Task: estimate the r²SCAN's bands fitted to HSE06's (with spin-orbit coupling) result for LiH (space group P63/mmc) (temperature: 600, bands: hse06, doping: 20).
Answer: HSE06+SOC band gap of the bands used (negative for band overlap) 2.74 eV

Task: estimate the r²SCAN's bands fitted to HSE06's (with spin-orbit coupling) result for Ba2YNbO6 (space group Fm-3m) (temperature: 600, bands: hse06, doping: 21).
Answer: HSE06+SOC band gap of the bands used (negative for band overlap) 4.48 eV

Task: estimate the r²SCAN's bands fitted to HSE06's (with spin-orbit coupling) result for tetragonal Rb₂CaH₄ (space group I4/mmm, #139) (temperature: 600, bands: hse06, doping: 21).
Answer: HSE06+SOC band gap of the bands used (negative for band overlap) 4.42 eV

Task: estimate the r²SCAN's bands fitted to HSE06's (with spin-orbit coupling) result for CuH (space group P63mc).
Answer: HSE06+SOC band gap of the bands used (negative for band overlap) 1.46 eV

Task: estimate the r²SCAN's bands fitted to HSE06's (with spin-orbit coupling) result for monoclinic zirconium dichloride (ZrCl₂) (space group C2/m, #12) (temperature: 600, bands: hse06, doping: 20).
Answer: HSE06+SOC band gap of the bands used (negative for band overlap) 1.02 eV

Task: estimate the r²SCAN's bands fitted to HSE06's (with spin-orbit coupling) result for rhombohedral lead magnesium tungstate (Pb₂MgWO₆) (space group R3̄, #148) (temperature: 600, bands: hse06, doping: 21).
Answer: HSE06+SOC band gap of the bands used (negative for band overlap) 3.21 eV

Q: What does r²SCAN's bands fitted to HSE06's (with spin-orbit coupling) give for rhombohedral KNa₂Cu₃As₂ (space group R3̄m, #166) (temperature: 600, bands: hse06, doping: 20)?
A: The HSE06+SOC band gap of the bands used (negative for band overlap) is 1.19 eV.

Q: What does r²SCAN's bands fitted to HSE06's (with spin-orbit coupling) give for cubic Sr₂AlVO₆ (space group Fm3̄m, #225) (temperature: 600, bands: hse06, doping: 21)?
A: The HSE06+SOC band gap of the bands used (negative for band overlap) is 2.57 eV.

Task: estimate the r²SCAN's bands fitted to HSE06's (with spin-orbit coupling) result for hexagonal Li₄CaAs₂ (space group P6₃/mmc, #194) (temperature: 600, bands: hse06, doping: 20).
Answer: HSE06+SOC band gap of the bands used (negative for band overlap) 1.31 eV

Q: What does r²SCAN's bands fitted to HSE06's (with spin-orbit coupling) give for LuCuTe2 (space group Pnma) (temperature: 600, bands: hse06, doping: 20)?
A: The HSE06+SOC band gap of the bands used (negative for band overlap) is 0.85 eV.

Q: What does r²SCAN's bands fitted to HSE06's (with spin-orbit coupling) give for cubic Na₂MgH₄ (space group Fd3̄m, #227) (temperature: 600, bands: hse06, doping: 21)?
A: The HSE06+SOC band gap of the bands used (negative for band overlap) is 4.61 eV.

Task: estimate the r²SCAN's bands fitted to HSE06's (with spin-orbit coupling) result for rhombohedral ordered Mg₀.₅Hg₀.₅O (space group R3̄m, #166) (temperature: 300, bands: hse06, doping: 19).
Answer: HSE06+SOC band gap of the bands used (negative for band overlap) 3.17 eV